First-principles data

Q: What does PET-OMat-S+D3(BJ) (machine-learned potential) give for a Sn_In center in orthorhombic InGa3As4 (space group Amm2, #38) (site fraction 1/4)?
A: The substitution energy is 0.37 eV.

Q: What does PBE+D3 give for a Zn_Ga center (next to 4 As) in orthorhombic Ga2AlNAs2 (space group Imm2, #44) (site fraction 1/10) (remark: doubtful: it includes the strain energy of another functional's geometry)?
A: The substitution energy is 0.33 eV.

Q: What does RPBE give for a Cd_Sc center in monoclinic LuScSi2O7 (space group C2, #5) (site fraction 1/4) (remark: doubtful: it includes the strain energy of another functional's geometry)?
A: The substitution energy is 7.79 eV.

Task: estimate the PET-MAD-S 1.6 (machine-learned potential) result for a Ge_P center in monoclinic Al3PSb2 (space group Cm, #8) (site fraction 1/5).
Answer: substitution energy 1.59 eV

Task: estimate the LDA result for an Y_Zn center (site 2 of 5) in trigonal CdZn5O6 (space group P3m1, #156) (site fraction 1/15) (remark: doubtful: it includes the strain energy of another functional's geometry).
Answer: substitution energy -4.14 eV

Task: estimate the vdW-DF result for an In_Pb center in rhombohedral PbCdI4 (space group R-3m, #166) (site fraction 1/4) (remark: doubtful: it includes the strain energy of another functional's geometry).
Answer: substitution energy 0.83 eV

Task: estimate the PBE result for a Pt_Ni center (7-fold site) in hexagonal CaNi4PbSi2 (space group P-6m2, #187) (site fraction 1/16) (remark: doubtful: it includes the strain energy of another functional's geometry).
Answer: substitution energy -0.48 eV

Q: What does r2SCAN+rVV10 give for a Sb_W center in trigonal WMoS3Te (space group P3m1, #156) (site fraction 1/4) (remark: doubtful: it includes the strain energy of another functional's geometry)?
A: The substitution energy is 4.52 eV.

Task: estimate the r2SCAN result for a Cd_Al center in trigonal lithium aluminum disulfide (space group P3m1, #156) (site fraction 1/9) (remark: doubtful: it includes the strain energy of another functional's geometry).
Answer: substitution energy 1.84 eV

Task: estimate the PBE result for a S_Cl center in rock-salt potassium chloride (site fraction 1/16) (remark: doubtful: it includes the strain energy of another functional's geometry).
Answer: substitution energy 3.55 eV

Task: estimate the PBEsol result for a Si_Al center (site 2 of 4) in trigonal InAl2N3 (space group P3m1, #156) (site fraction 1/12).
Answer: substitution energy 1.40 eV

Q: What does PW91 give for a Sn_Sb center in gallium antimonide-I (site fraction 1/16) (remark: doubtful: it includes the strain energy of another functional's geometry)?
A: The substitution energy is 0.53 eV.

Task: estimate the PBEsol result for an Al_Si center (site 1 of 5) in rhombohedral Ge7Si5 (space group R3, #146) (site fraction 1/10).
Answer: substitution energy 0.49 eV

Q: What does MACE-MPA-0 (machine-learned potential) give for a Pb_P center (site 3 of 3) in monoclinic TaNb3P4 (space group C2, #5) (site fraction 1/16)?
A: The substitution energy is 4.19 eV.

Task: estimate the r2SCAN result for a Br_S center in rhombohedral MgCdSSe (space group R3m, #160) (site fraction 1/7) (remark: doubtful: it includes the strain energy of another functional's geometry).
Answer: substitution energy 1.23 eV

Q: What does PET-OMat-S+D3(BJ) (machine-learned potential) give for an In_Mg center (site 2 of 3) in monoclinic MgSnO2 (space group Pm, #6) (site fraction 1/6)?
A: The substitution energy is 3.40 eV.

Task: estimate the PBE+D3(BJ) result for Br substituting for Se in Nb2S3Se (space group P3m1) (1 in 4).
Answer: substitution energy -0.73 eV

Q: What does LDA give for a Bi_Sn center (site 2 of 2) in monoclinic HfSn3O8 (space group P2/m, #10) (site fraction 1/6) (remark: doubtful: it includes the strain energy of another functional's geometry)?
A: The substitution energy is 2.76 eV.

Q: What does PBEsol give for a Se_P center in c-boron phosphide (site fraction 1/27) (remark: doubtful)?
A: The substitution energy is 2.19 eV.

Q: What does LDA give for As substituting for Ge (2-fold site) in SnSi3C2Ge2 (space group Pmm2) (under +3% of biaxial strain in the (001) plane (on the ordered crystal's own axes), 1 in 8)?
A: The substitution energy is -0.23 eV.

Task: estimate the PET-OMat-S (machine-learned potential) result for Cl substituting for S in MoTaS2Se2 (space group P-6m2) (1 in 8) (remark: doubtful: it includes the strain energy of another functional's geometry).
Answer: substitution energy -0.69 eV

Q: What does SevenNet-l3i5+D3(BJ) (machine-learned potential) give for Bi substituting for Si in CrSiTe3 (space group R-3) (1 in 6)?
A: The substitution energy is 0.40 eV.

Q: What does PET-OMat-S (machine-learned potential) give for a Cu_Cr center in hexagonal Sr3CrN3 (space group P6_3/m, #176) (site fraction 1/4)?
A: The substitution energy is 2.77 eV.

Q: What does PBE give for In substituting for Li in LiMg2Ga (space group Fm-3m) (1 in 8) (remark: doubtful: it includes the strain energy of another functional's geometry)?
A: The substitution energy is 0.77 eV.

Task: estimate the PBE result for a S_N center (next to 3 Ge) in rhombohedral Hf3Ge3N8 (space group R3, #146) (site fraction 1/16) (remark: doubtful).
Answer: substitution energy 0.02 eV

Q: What does PBEsol give for a Nb_W center in tetragonal tungsten trioxide (space group P4/ncc, #130) (site fraction 1/8) (remark: doubtful)?
A: The substitution energy is 0.32 eV.

Task: estimate the MACE-MPA-0 (machine-learned potential) result for a N_C center (site 2 of 2) in 4H-silicon carbide (-1% biaxial strain in the (0001) plane, 1/16 doping).
Answer: substitution energy -1.03 eV

Q: What does PBE+D3 give for an As_Se center in trigonal In4TeSeS2 (space group P3m1, #156) (site fraction 1/4) (remark: doubtful: it includes the strain energy of another functional's geometry)?
A: The substitution energy is 1.44 eV.

Task: estimate the PET-OMAD-S (machine-learned potential) result for a La_K center in tetragonal KAu4Sn2 (space group I4/mcm, #140) (site fraction 1/4).
Answer: substitution energy -1.19 eV

Task: estimate the PBEsol result for Au substituting for Cu in Cu (space group Fm-3m) (1 in 27).
Answer: substitution energy -0.04 eV

Q: What does PET-OMAD-S (machine-learned potential) give for an Al_Cd center in rhombohedral CdHgSeTe (space group R3m, #160) (site fraction 1/7)?
A: The substitution energy is -0.44 eV.

Task: estimate the PET-MAD-S 1.6 (machine-learned potential) result for a B_N center (site 1 of 3) in triclinic Ti6CN5 (space group P-1, #2) (site fraction 1/10).
Answer: substitution energy 2.47 eV